Computed values

r2SCAN+rVV10 run on As₂Ga₄SeSn(211) slab (space group I4̄2m) finished: surface energy = 0.75 J m⁻²